Crystal  Case  Functional  Remark  Result
bcc W(110) with a single Al adatom per supercell  114 Å² surface cell  r2SCAN  -  mean W-Al bond length between added atoms and the substrate 2.72 Å
bcc W(100) capped with a thin melt-quenched Al2O3 layer  layer of 50 atoms per nm², mean of 2 samples, 161 Å² surface cell  r2SCAN  a learned potential made the layer; the bare face reconstructs in this cell  mean W-Al bond length between added atoms and the substrate 2.91 Å; mean W-O bond length between added atoms and the substrate 2.18 Å